Computed values

| crystal | case | functional | remark | Bader atomic charge q(Pt) in the electronic ground state [e] | final-state partial charge on Pt from Bader analysis, including the charge of the core hole [e] |
|---|---|---|---|---|---|
| bare Pt(111) | surface Pt atom (bonded to 9 Pt, and to Co of the adsorbate; level with the adsorbate-free surface's top heavy atom) beside the adsorbed product of the step CoCp(CO)2 → Co(C5H5)(CO)* + CO*, coverage 0.94 per nm² | r2SCAN on r2SCAN+rVV10 geometries | not fully relaxed in its magnetic state; the product may have lower forms | -0.13 | -0.08 |